SrGaH5 (space group F-43m) by r2SCAN meta-GGA → calculated min. direct gap 3.373 eV
W₃MoC₄ (space group Pmm2) by HSE06 hybrid DFT (remark: doubtful: it includes the strain energy of another functional's geometry) → enthalpy of formation -0.2 eV atom⁻¹
InGa₂AlSb₄ (space group Amm2), -3% biaxial strain in the (100) plane by MS-B86bl → V/N 30 Å³/atom
Ca₂Pd₂CoNiP₄ (space group C222) by PET-OMat-S (machine-learned potential) → V/N 16 Å³/atom